DFT results

Calculations on Ru on Al's site in alpha-Al2O3 (R-3c) (net spin 0 μB at charge -1 and 1 μB at charge -2) with HISS + one-dimensional multiphonon theory with HSE06 coupling (remark: one charge is never the lowest (negative U); the carrier changes its orbital on the way; from an extrapolated curve; such values missed their lab check badly, and real capture can be far faster) yield a direct non-radiative multiphonon capture cross-section for electrons at 300 K, defect initially in charge state -1 of 4.6e-20 cm².